## Sr6IrRhC6P4N2 (Pm)
N12 results
excess enthalpy over a mechanical mixture of Pm Sr3IrC3P2N and Pm Sr3RhC3P2N: -6.910 meV atom⁻¹